Calculated properties

SrCaIr2Si2 (space group P4mm) by r2SCAN -> bulk modulus 48 GPa